Computed values

Within HSE06 on r2SCAN geometries, an O vacancy with one H 3.2 Å away (charge 0; as H on metal; the missing O was bonded to 2 Ga and 1 Zn; the metals nearest to the vacant site are Ga at 1.8 Å, In at 1.9 Å, Zn at 1.9 Å, Ga at 3.2 Å and Ga at 3.3 Å) in amorphous mixed oxide of indium, gallium and zinc in the atomic proportions 2:1:1 (remark: not checked against measurements; a learned potential made the glass; this form is never the stable one in HSE06) is found to have a second-moment width √M_2 of the full In, Ga and H ESR hyperfine envelope of 107.6 mT, a second-moment width √M_2 of the full In, Ga and H ESR hyperfine envelope omitting the nucleus with the largest share of M_2 of 67.2 mT and a participation ratio P of the spin distribution (~170-atom cell, whole cell = 1) of 0.041.

An O vacancy holding one H (charge 0; as H on metal; the missing O was bonded to 2 In and 1 Zn; nearest metals Zn at 1.8 Å, In at 2.2 Å, In at 2.3 Å, Zn at 2.9 Å and Ga at 3.5 Å) in amorphous mixed oxide of indium, gallium and zinc in the atomic proportions 2:1:2 was studied in LAK on r2SCAN geometries (remark: not checked against measurements; a learned potential made the glass; it may ionize in a larger cell; this form is never the stable one in HSE06), where its second-moment width √M_2 of the full In, Ga and H ESR hyperfine envelope equals 242.6 mT, its second-moment width √M_2 of the full In, Ga and H ESR hyperfine envelope omitting the nucleus with the largest share of M_2 equals 77.0 mT and its participation ratio P of the spin distribution (~160-atom cell, whole cell = 1) equals 0.050.

An O vacancy with one H 3.3 Å away (charge 0; as H on metal; the missing O was bonded to 1 Ga and 3 Zn; the metals nearest to the vacant site are Ga at 1.7 Å, In at 1.9 Å, Zn at 2.2 Å, Ga at 3.3 Å and In at 3.8 Å) in amorphous mixed oxide of indium, gallium and zinc in the atomic proportions 3:2:1 was studied in HSE06 on r2SCAN geometries (remark: not checked against measurements; a learned potential made the glass; this form is never the stable one in HSE06), where its second-moment width √M_2 of the full In, Ga and H ESR hyperfine envelope equals 175.1 mT, its second-moment width √M_2 of the full In, Ga and H ESR hyperfine envelope omitting the nucleus with the largest share of M_2 equals 33.4 mT and its participation ratio P of the spin distribution (~170-atom cell, whole cell = 1) equals 0.047.

Within r2SCAN, an O vacancy with one H 2.2 Å away (charge 0; as H on metal; the missing O was bonded to 4 Zn; the metals nearest to the vacant site are Zn at 1.5 Å, Zn at 2.3 Å, Zn at 2.9 Å, Zn at 3.1 Å and Zn at 3.2 Å) in amorphous In-Ga-Zn oxide (In:Ga:Zn = 1:1:4) (remark: not checked against measurements; a learned potential made the glass; it may ionize in a larger cell; this form is never the stable one in HSE06) is found to have a second-moment width √M_2 of the full In, Ga and H ESR hyperfine envelope of 8.3 mT, a second-moment width √M_2 of the full In, Ga and H ESR hyperfine envelope omitting the nucleus with the largest share of M_2 of 7.2 mT and a participation ratio P of the spin distribution (~160-atom cell, whole cell = 1) of 0.053.

An O vacancy with one H 3.0 Å away (charge 0; as H on metal; the missing O was bonded to 1 In, 1 Ga and 1 Zn; the metals nearest to the vacant site are Zn at 1.7 Å, In at 2.1 Å, Ga at 2.5 Å, Zn at 3.2 Å and Zn at 3.5 Å) in melt-quenched amorphous InGaZnO4 (quench rate 270 K/ps) was studied in LAK on r2SCAN geometries (remark: not checked against measurements; a learned potential made the glass; this form is never the stable one in HSE06), where its second-moment width √M_2 of the full In, Ga and H ESR hyperfine envelope equals 103.3 mT, its second-moment width √M_2 of the full In, Ga and H ESR hyperfine envelope omitting the nucleus with the largest share of M_2 equals 8.6 mT and its participation ratio P of the spin distribution (~170-atom cell, whole cell = 1) equals 0.046.